First-principles data

Q: What does r²SCAN+rVV10 give for RbFeZrSe3 [P21/m]?
A: The electron mass parallel to the b-axis is 0.35 m₀, the electron m* (∥ a) is 3.6 m₀ and the electron effective mass perpendicular to the ab plane is 44 m₀.

Q: What does r²SCAN give for Y3PS6 [Cmc21]?
A: The shear modulus is 20.9 GPa, the tensile modulus is 55.4 GPa, the transverse contraction ratio is 0.33, the density is 3.42 g/cm3, the hydrostatic bulk modulus is 52.8 GPa and the A^U is 1.5.

Q: What does r²SCAN give for VPd5Zn4 [P4/mmm]?
A: The average Bader charge of V is 1.04 e, the average Bader charge of Pd is -0.57 e and the average Bader charge of Zn is 0.46 e.

Task: estimate the r²SCAN+rVV10 result for ThSrLi2Se4 [P2/m].
Answer: mh* at 17° from [101] 0.48 m₀, hole effective mass along the b axis 2.4 m₀ and mh* at 13° from [10−1] 3.0 m₀

Q: What does r²SCAN+U give for MoRbF4 [P21/c]?
A: The mh* normal to the bc plane is 24 m₀ and the hole effective mass along the b axis is 28 m₀.

Q: What does r²SCAN give for Cu5NiGe2 [Pbam]?
A: The Ge 4p PDOS per atom integrated over occupied states is 3.3 and the occupied Ge 4p band center relative to the Fermi level is -4.42 eV.

Q: What does r²SCAN give for NaMoSbO5 [P21/c]?
A: The first-neighbor distance r(Mo–O) is 1.74 Å, the first-neighbor distance r(Sb–O) is 1.96 Å and the first-neighbor distance r(Na–O) is 2.38 Å.

Task: estimate the r²SCAN+rVV10 result for C10H21NO7Zn [P-1].
Answer: theoretical energy gap 5.3 eV

Q: What does r²SCAN give for Fr2Tl2Pb [C2/c]?
A: The average QTAIM atomic volume of Fr is 50.5 Å³, the average QTAIM atomic volume of Tl is 43.7 Å³ and the average QTAIM atomic volume of Pb is 49.5 Å³.

Q: What does r²SCAN+rVV10 give for InY6Se3 [P21/m]?
A: The Se 4p PDOS per atom integrated over occupied states is 4.5 and the occupied Se 4p band center relative to the Fermi level is -4.86 eV.

Task: estimate the r²SCAN result for GaInPdSr [R3m] (remark: metallic, and in good metals electrons carry most of the heat).
Answer: Pugh ratio (K/G) 2.15, vl 3.78 km s⁻¹, shear wave velocity 2.03 km s⁻¹, average elastic wave velocity vm 2.26 km s⁻¹, Debye temp. 231 K and minimum lattice thermal conductivity 0.51 W/(m K)

Q: What does r²SCAN give for In7Au4Ca3 [C2/m]?
A: The average Bader charge of Ca is 1.43 e, the average Bader charge of Au is -1.29 e and the average Bader charge of In is 0.13 e.

Q: What does r²SCAN give for AlNb14Ta [P4/mmm]?
A: The L* (CIELAB colour) is 81, the colour parameter a* is 6, the b* (CIELAB color) is 5 and the C* (CIELAB color) is 7.

Task: estimate the r²SCAN result for InMoNb2 [P4/mmm].
Answer: Im ε_inter at ħω = 3 eV 22 and Im ε_inter at ħω = 5 eV 14

Task: estimate the r²SCAN result for CaLaRhPd [Amm2].
Answer: elastic constant C11 99.4 GPa, elastic constant C12 59.2 GPa, elastic constant C13 56.5 GPa, elastic constant C22 105 GPa, elastic constant C23 42.3 GPa and elastic constant C33 89.0 GPa

Q: What does HSE give for double perovskite MgLa2GeO6?
A: The theoretical energy gap is 6.0 eV.